DFT results

r²SCAN ΔSCF on HSE06 geometries run on HfO2 on Si(001), O atom (bonded to 4 Hf at 2.05 to 2.30 Å; 2.5 Å from the defect's centre; 3.4 Å into the amorphous HfO2 from the interface) at an O vacancy (charge +2; 2.7 Å into the amorphous HfO2 from the interface) in a stack (remark: atoms' shifts narrowly missed their lab check; one small model of the interface; includes a wider rearrangement of the stack; atoms move off their sites) finished: core-level O 1s binding-energy shift (relative to the mean line inside the amorphous HfO2 without the defect) = 0.44 eV
PBEsol ΔSCF on HSE06 geometries run on amorphous ZrO2/amorphous Al2O3 heterostructure, O atom (bonded to 3 Zr at 2.02 to 2.25 Å; 4.0 Å from the defect's centre; 4.8 Å into the amorphous ZrO2 from the interface) at interstitial H (charge -1; 2.0 Å into the amorphous ZrO2 from the interface) in a stack (remark: atoms' shifts narrowly missed their lab check; one small model of the interface) finished: core-level O 1s binding-energy shift (relative to the mean line inside the amorphous ZrO2 without the defect) = -0.25 eV, initial-state part of the O 1s shift (relative to the mean line inside the amorphous ZrO2 without the defect) = -0.25 eV, final-state (screening) part of the O 1s shift (relative to the mean line inside the amorphous ZrO2 without the defect) = 0.00 eV
HSE06 ΔSCF on r²SCAN geometries run on hexagonal La2O3, germanium incorporated on the lanthanum sublattice adjacent to an oxygen vacancy defect, charge -1, on the O site with 4 La at 2.37 to 2.45 Å, atom: O with 3 La at 2.29 to 2.33 Å, 3.3 Å from the defect (remark: such values missed their lab check) finished: core-level O 1s binding-energy shift (relative to the same site in the perfect crystal) = -0.63 eV, core-level O 1s binding-energy shift (relative to the mean over O's sites in the perfect crystal) = -0.50 eV
r²SCAN ΔSCF run on amorphous In-Zn mixed oxide with a molar In-to-Zn ratio of 1:1, O atom (neighbours Zn at 1.93 Å (which has 4 O), Zn at 2.04 Å (4 O), In at 2.21 Å (5 O), In at 2.47 Å (6 O); 2.46 Å from the defect) at an O vacancy (charge 0; the missing O was bonded to 2 In and 2 Zn; nearest metals Zn at 1.7 Å, In at 1.8 Å, In at 2.1 Å, Zn at 2.3 Å and Zn at 3.0 Å) (remark: not checked against measurements; a learned potential made the glass) finished: core-level O 1s binding-energy shift (relative to its element's mean in the defect-free film) = 0.13 eV
r²SCAN ΔSCF run on amorphous In-Ga mixed oxide with a molar In-to-Ga ratio of 1:2, O atom (neighbours Ga at 1.85 Å (which has 4 O), Ga at 1.86 Å (4 O), Ga at 1.96 Å (5 O); 3.0 Å from the defect) at an O vacancy (charge +2; the missing O was bonded to 3 Ga; nearest metals Ga at 2.2 Å, Ga at 2.6 Å, Ga at 2.6 Å, Ga at 3.1 Å and Ga at 3.2 Å) (remark: not checked against measurements; a learned potential made the glass; includes a lasting rearrangement of the glass; without the cell's charged background, about 0.2 eV higher per unit of positive charge) finished: core-level O 1s binding-energy shift (relative to its element's mean in the defect-free film) = 0.70 eV
r²SCAN ΔSCF run on amorphous In-Ga-Zn oxide (In:Ga:Zn = 10:1:1), O atom (neighbours In at 2.12 Å (which has 6 O), In at 2.15 Å (5 O), In at 2.20 Å (6 O), In at 2.27 Å (5 O)), defect-free, quenched sample 7 (remark: not checked against measurements; a learned potential made the glass) finished: core-level O 1s binding-energy shift (relative to its element's mean in the defect-free film) = -0.09 eV
PBEsol ΔSCF on r²SCAN+rVV10 geometries run on (2×2)-O_fcc/Ir(111) at θ_O = 0.25, O atom (bonded to C, and to 2 Ir of the surface) of intact adsorbed HCHO, areal coverage of 0.98 per square nanometer (remark: not checked against measurements; at best metastable, as a reacted form is lower) finished: core-level O 1s binding-energy shift (relative to O bonded to C in gaseous HCHO, after adding the adsorbate-free surface's work function) = -3.10 eV
r²SCAN ΔSCF run on amorphous In-Ga-Zn oxide (In:Ga:Zn = 1:2:1), O atom (neighbours Ga at 1.85 Å (which has 4 O), Zn at 1.91 Å (4 O), In at 2.18 Å (6 O)), defect-free, quenched sample 8 (remark: not checked against measurements; a learned potential made the glass) finished: core-level O 1s binding-energy shift (relative to its element's mean in the defect-free film) = -0.09 eV
PBEsol ΔSCF on HSE06 geometries run on HfO2/SiO2 on Si(110), O atom (bonded to 1 H at 1.00 Å, 1 Si at 1.70 Å and 1 Hf at 2.26 Å; bonded to the added H; at the SiO2/HfO2 interface nearest the channel's lower face) at interstitial H (charge +1; 0.2 Å into the amorphous SiO2 from the SiO2/HfO2 interface nearest the channel's lower face) in a stack (remark: atoms' shifts narrowly missed their lab check; one small model of the interface) finished: core-level O 1s binding-energy shift (relative to the same atom without the defect) = 1.79 eV, initial-state part of the O 1s shift (relative to the same atom without the defect) = 1.22 eV, final-state (screening) part of the O 1s shift (relative to the same atom without the defect) = 0.57 eV
r²SCAN ΔSCF run on 4H-SiC, oxygen incorporated on the carbon sublattice adjacent to sulfur incorporated on the carbon sublattice, 4H polytype, charge +2, on the C site with 4 Si at 1.89 Å, atom: O with 3 Si at 1.76 to 1.95 Å, part of the defect (remark: such values missed their lab check) finished: core-level O 1s binding-energy shift (relative to O on C's site at charge +2) = -1.08 eV, initial-state part of the O 1s shift (relative to O on C's site at charge +2) = -1.49 eV, final-state (screening) part of the O 1s shift (relative to O on C's site at charge +2) = 0.41 eV
PBEsol ΔSCF on r²SCAN geometries run on monoclinic HfO2 (P21/c), Al on Hf's site next to Ba on Hf's site, charge -3, atom: O with 1 Al at 1.78 Å, 1 Hf at 2.01 Å and 1 Ba at 2.43 Å, 1.8 Å from the defect (remark: such values missed their lab check) finished: core-level O 1s binding-energy shift (relative to the same site in the perfect crystal) = -1.49 eV, core-level O 1s binding-energy shift (relative to the mean over O's sites in the perfect crystal) = -1.73 eV
HSE06 ΔSCF on r²SCAN geometries run on amorphous InGaZnO4 (cooled at 3 K/ps), O atom (neighbours Ga at 1.77 Å (which has 3 O), Ga at 1.83 Å (4 O), Zn at 2.08 Å (5 O); 3.12 Å from the defect) at an O vacancy (charge +2; the missing O was bonded to 1 In, 1 Ga and 1 Zn; nearest metals In at 2.1 Å, Ga at 2.4 Å, Zn at 2.7 Å, Ga at 3.6 Å and Ga at 3.7 Å) (remark: not checked against measurements; a learned potential made the glass; includes a lasting rearrangement of the glass; without the cell's charged background, about 0.2 eV higher per unit of positive charge) finished: core-level O 1s binding-energy shift (relative to its element's mean in the defect-free film) = 1.30 eV
r²SCAN ΔSCF on HSE06 geometries run on m-HfO2(001) on a-SiO2, O atom (bonded to 1 H at 0.96 Å and 3 Hf at 2.18 to 2.25 Å; bonded to the added H; 5.9 Å into the monoclinic HfO2 from the interface) at interstitial H (charge +1; 5.6 Å into the monoclinic HfO2 from the interface) in a stack (remark: atoms' shifts narrowly missed their lab check; one small model of the interface) finished: core-level O 1s binding-energy shift (relative to the mean line inside the monoclinic HfO2 without the defect) = 2.31 eV
r²SCAN ΔSCF on HSE06 geometries run on amorphous HfO2 on amorphous In3GaZn2O8, O atom (bonded to 1 H at 0.96 Å, 1 Zn at 2.07 Å and 2 Hf at 2.28 to 2.53 Å; bonded to the added H; 0.3 Å into the amorphous In3GaZn2O8 from the interface) at N on O's site with added H (charge +6; 1.2 Å into the amorphous In3GaZn2O8 from the interface) in a stack (remark: atoms' shifts narrowly missed their lab check; one small model of the interface; includes a wider rearrangement of the stack; atoms move off their sites) finished: core-level O 1s binding-energy shift (relative to the mean line inside the amorphous In3GaZn2O8 without the defect) = 2.42 eV
r²SCAN ΔSCF on HSE06 geometries run on SiO2 on the polar faces of Al0.25Ga0.75N, O atom (bonded to 1 Si at 1.63 Å and 2 Ga at 1.93 to 2.06 Å; 1.8 Å from the defect's centre; 0.6 Å into the amorphous SiO2 from the interface at the metal face (0001) of Al0.25Ga0.75N) at a Ga dangling bond (backed by three N) with added F (charge 0; at the interface at the metal face (0001) of Al0.25Ga0.75N) in a stack (remark: atoms' shifts narrowly missed their lab check; one small model of the interface; the passivant doesn't stay bonded at the defect; the defect has rebonded away from its first site) finished: core-level O 1s binding-energy shift (relative to the same atom without the defect) = 0.85 eV
RPBE ΔSCF on r²SCAN+rVV10 geometries run on bare Pt(111), O atom (in CO; bonded to C) of the adsorbed product of the step CoCp(CO)2 → Co(C5H5)(CO)* + CO*, coverage 0.94 per nm² (remark: not checked against measurements; not fully relaxed in its magnetic state; the product may have lower forms) finished: core-level O 1s binding-energy shift (relative to O bonded to C in gaseous CoCp(CO)2, after adding the adsorbate-free surface's work function) = -2.31 eV
LAK ΔSCF on r²SCAN geometries run on amorphous Ga-Zn mixed oxide with a molar Ga-to-Zn ratio of 1:2, O atom (of a hydroxyl; neighbours Ga at 1.94 Å (which has 4 O), Zn at 2.04 Å (4 O), Zn at 2.18 Å (2 O); H at 1.005 Å; 1.01 Å from the defect) at interstitial H (charge -1; as a hydroxyl; nearest metals Ga at 2.5 Å, Zn at 2.6 Å, Zn at 2.7 Å, Zn at 2.8 Å and Ga at 2.8 Å) (remark: a learned potential made the glass; metals trap two of the electrons, and in HSE06 such forms are almost never as stable as charge +1; without the cell's charged background, about 0.2 eV higher per unit of positive charge) finished: core-level O 1s binding-energy shift (relative to its element's mean in the defect-free film) = 1.58 eV
r²SCAN ΔSCF run on monoclinic ZrO2 (P21/c, monoclinic), gallium incorporated on the zirconium sublattice adjacent to germanium incorporated on the zirconium sublattice, charge -3, atom: O with 1 Ga at 1.93 Å and 2 Zr at 2.13 to 2.16 Å, 1.9 Å from the defect (remark: such values missed their lab check) finished: core-level O 1s binding-energy shift (relative to the same site in the perfect crystal) = -1.09 eV, core-level O 1s binding-energy shift (relative to the mean over O's sites in the perfect crystal) = -0.87 eV, initial-state part of the O 1s shift (relative to the same site in the perfect crystal) = -0.93 eV, final-state (screening) part of the O 1s shift (relative to the same site in the perfect crystal) = -0.16 eV
PBEsol ΔSCF on r²SCAN geometries run on amorphous HfO2 film with TiN(001) top and bottom electrodes, O atom (bonded to 3 Hf at 2.04 to 2.13 Å; 2.0 Å from the defect's centre; 3.5 Å into the amorphous HfO2 from the electrode's outer plane) at interstitial H (1.6 Å into the amorphous HfO2 from the electrode's outer plane) in a stack (remark: atoms' shifts narrowly missed their lab check; one small model of the interface; the stack has a lower, rebuilt form; includes a wider rearrangement of the stack; atoms move off their sites; the shift's zero is unsure by a few tenths of an eV) finished: core-level O 1s binding-energy shift (relative to the mean line 3 to 5.5 Å from the metal in the amorphous HfO2 without the defect) = -0.28 eV, initial-state part of the O 1s shift (relative to the mean line 3 to 5.5 Å from the metal in the amorphous HfO2 without the defect) = -0.27 eV, final-state (screening) part of the O 1s shift (relative to the mean line 3 to 5.5 Å from the metal in the amorphous HfO2 without the defect) = -0.01 eV
PBEsol ΔSCF on r²SCAN geometries run on (010)-oriented monoclinic HfO2 between (110)-oriented molybdenum electrodes with an additional 5.6 oxygen atoms per square nanometre, O atom (bonded to 2 Hf at 2.02 to 2.06 Å and 1 Mg at 2.06 Å; bonded to the added Mg; 4.5 Å into the monoclinic HfO2(010) from the electrode's outer plane) at Mg on Hf's site (3.2 Å into the monoclinic HfO2(010) from the electrode's outer plane) in a stack (remark: atoms' shifts narrowly missed their lab check; one small model of the interface) finished: core-level O 1s binding-energy shift (relative to the same atom without the defect) = -0.49 eV, initial-state part of the O 1s shift (relative to the same atom without the defect) = -0.60 eV, final-state (screening) part of the O 1s shift (relative to the same atom without the defect) = 0.11 eV
LAK ΔSCF on r²SCAN geometries run on amorphous In-Ga mixed oxide with a molar In-to-Ga ratio of 1:5, O atom (neighbours Ga at 1.77 Å (which has 4 O), Ga at 1.78 Å (4 O); 3.11 Å from the defect) at interstitial H (charge -1; as H on metal; nearest metals Ga at 1.5 Å, In at 2.5 Å, Ga at 2.8 Å, Ga at 2.9 Å and Ga at 3.2 Å) (remark: not checked against measurements; a learned potential made the glass; usually not the lowest form at this charge; without the cell's charged background, about 0.2 eV higher per unit of positive charge) finished: core-level O 1s binding-energy shift (relative to its element's mean in the defect-free film) = -0.50 eV
HSE06 ΔSCF on r²SCAN geometries run on amorphous Ga-Zn mixed oxide with a molar Ga-to-Zn ratio of 5:1, O atom (neighbours Ga at 1.80 Å (which has 3 O), Ga at 1.90 Å (4 O), Ga at 1.92 Å (5 O); 2.82 Å from the defect) at an O vacancy holding one H (charge +1; as H on metal; the missing O was bonded to 3 Ga; nearest metals Ga at 1.7 Å, Ga at 1.8 Å, Ga at 2.6 Å, Ga at 3.3 Å and Ga at 3.4 Å) (remark: not checked against measurements; a learned potential made the glass; includes a lasting rearrangement of the glass; without the cell's charged background, about 0.2 eV higher per unit of positive charge) finished: core-level O 1s binding-energy shift (relative to its element's mean in the defect-free film) = 0.64 eV
HSE06 ΔSCF on r²SCAN geometries run on amorphous Ga-Zn mixed oxide with a molar Ga-to-Zn ratio of 1:1, O atom (neighbours Ga at 1.84 Å (which has 4 O), Ga at 1.93 Å (5 O), Zn at 2.02 Å (4 O); 2.47 Å from the defect) at an O vacancy with one H 2.4 Å away (charge -1; as H on metal; the missing O was bonded to 1 Ga and 2 Zn; the metals nearest to the vacant site are Ga at 1.4 Å, Zn at 1.6 Å, Zn at 1.7 Å, Ga at 3.3 Å and Ga at 3.4 Å) (remark: not checked against measurements; a learned potential made the glass; metals trap two of the electrons; without the cell's charged background, about 0.2 eV higher per unit of positive charge) finished: core-level O 1s binding-energy shift (relative to its element's mean in the defect-free film) = -0.76 eV
r²SCAN ΔSCF run on h-BN (P63/mmc), B on N's site next to O on N's site, at the measured lattice, charge +1, atom: O with 3 B at 1.46 to 1.52 Å, part of the defect (remark: such values missed their lab check) finished: core-level O 1s binding-energy shift (relative to O on N's site at charge +1) = -0.37 eV, initial-state part of the O 1s shift (relative to O on N's site at charge +1) = -0.28 eV, final-state (screening) part of the O 1s shift (relative to O on N's site at charge +1) = -0.09 eV
r²SCAN ΔSCF on r²SCAN+rVV10 geometries run on (101)-oriented α-cristobalite SiO2 with a single-silanol surface concentration of 4.9 × 10¹⁴ cm⁻², O atom (in C4H13N2O3Si; bonded to H and O; accepting an H bond from O, donating an H bond to O) of the adsorbed product of the step O-SiH(NMe2)2* + O3 → O-SiH(NMe2)(NMeCH2-OOOH)* (earlier: SiH(NMe2)3 binds at O-H and loses NMe2 as HNMe2), areal coverage of 0.61 per square nanometer (remark: not checked against measurements; the product may have lower forms; less sure, as electrons probably drifted into a level that the hole pulls down) finished: core-level O 1s binding-energy shift (relative to O bonded to O in gaseous O3) = -2.36 eV, final-state (screening) part of the O 1s shift (relative to O bonded to O in gaseous O3) = -1.56 eV
LAK ΔSCF on r²SCAN geometries run on orthorhombic Hf0.5Zr0.5O2 between TiN(111) electrodes with 5.6 more O per nm², O atom (bonded to 3 Ti at 1.99 to 2.36 Å and 1 Hf at 2.10 Å; 2.2 Å from the defect's centre; 1.2 Å outside the electrode's outer plane that the polarization points towards) at interstitial F (2.4 Å into the orthorhombic Hf0.5Zr0.5O2 from the electrode's outer plane that the polarization points towards) in a stack (remark: atoms' shifts narrowly missed their lab check; one small model of the interface; the oxide has a head-to-head domain wall) finished: core-level O 1s binding-energy shift (relative to the same atom without the defect) = -0.75 eV
HSE06 ΔSCF on r²SCAN geometries run on amorphous In-Ga-Zn-O (In:Ga:Zn = 1:3:6), O atom (neighbours Ga at 1.90 Å (which has 4 O), Zn at 1.97 Å (4 O), Zn at 2.03 Å (3 O), In at 2.17 Å (5 O); 2.61 Å from the defect) at an O vacancy (charge 0; the missing O was bonded to 1 Ga and 3 Zn; nearest metals Ga at 1.6 Å, Zn at 1.7 Å, Zn at 1.8 Å, Zn at 2.7 Å and Zn at 3.0 Å) (remark: not checked against measurements; a learned potential made the glass) finished: core-level O 1s binding-energy shift (relative to its element's mean in the defect-free film) = 0.83 eV
PBEsol ΔSCF on HSE06 geometries run on Si(001)–SiO2 interface model 3, O atom (bonded to 2 Si at 1.62 to 1.63 Å with an angle of 137°; 3.5 Å from the defect's centre; 3.0 Å into the amorphous SiO2 from the interface) at a Si dangling bond (backed by three Si, a centre of the Pb family) with added NH2 (charge 0; 0.1 Å into the amorphous SiO2 from the interface) in a stack (remark: atoms' shifts narrowly missed their lab check; one small model of the interface) finished: core-level O 1s binding-energy shift (relative to the same atom without the defect) = 0.09 eV, initial-state part of the O 1s shift (relative to the same atom without the defect) = 0.17 eV, final-state (screening) part of the O 1s shift (relative to the same atom without the defect) = -0.08 eV
r²SCAN ΔSCF on r²SCAN+rVV10 geometries run on clean (10-10) surface of AlN, O atom (bonded to C, and to Al of the surface; O-C 1.30 Å, O-surface Al 1.90 Å) of intact adsorbed CoCp(CO)2, areal coverage of 1.08 per square nanometer (remark: not checked against measurements) finished: core-level O 1s binding-energy shift (relative to O bonded to C in gaseous CoCp(CO)2) = -1.95 eV, initial-state part of the O 1s shift (relative to O bonded to C in gaseous CoCp(CO)2) = -0.62 eV, final-state (screening) part of the O 1s shift (relative to O bonded to C in gaseous CoCp(CO)2) = -1.33 eV
HSE06 ΔSCF on r²SCAN geometries run on amorphous In-Ga-Zn oxide (In:Ga:Zn = 2:3:1), O atom (neighbours Ga at 1.89 Å (which has 5 O), In at 2.12 Å (5 O), In at 2.34 Å (6 O), In at 2.42 Å (4 O); 2.52 Å from the defect) at an O vacancy (charge 0; the missing O was bonded to 2 In, 1 Ga and 1 Zn; nearest metals In at 1.9 Å, Ga at 2.2 Å, Zn at 2.4 Å, In at 2.8 Å and Ga at 3.5 Å) (remark: not checked against measurements; a learned potential made the glass) finished: core-level O 1s binding-energy shift (relative to its element's mean in the defect-free film) = 0.16 eV
PBEsol ΔSCF on r²SCAN geometries run on bixbyite In2O3 (Ia-3), Ti on In's site next to interstitial O, charge +1, on the In site with 6 O at 2.13 to 2.23 Å, atom: O with 1 O at 1.47 Å, 1 Ti at 2.02 Å and 2 In at 2.21 to 2.33 Å, bonded to the defect's own O (remark: such values missed their lab check) finished: core-level O 1s binding-energy shift (relative to the perfect crystal) = 2.81 eV
HSE06 ΔSCF on r²SCAN geometries run on amorphous In-Ga-Zn-O (In:Ga:Zn = 1:3:2), O atom (neighbours Ga at 1.87 Å (which has 4 O), Ga at 1.88 Å (4 O), In at 2.16 Å (5 O); 2.72 Å from the defect) at an O vacancy (charge +2; the missing O was bonded to 2 In and 1 Ga; nearest metals In at 2.2 Å, Ga at 2.8 Å, In at 3.0 Å, Zn at 3.2 Å and Ga at 3.3 Å) (remark: not checked against measurements; a learned potential made the glass; without the cell's charged background, about 0.2 eV higher per unit of positive charge) finished: core-level O 1s binding-energy shift (relative to its element's mean in the defect-free film) = 0.77 eV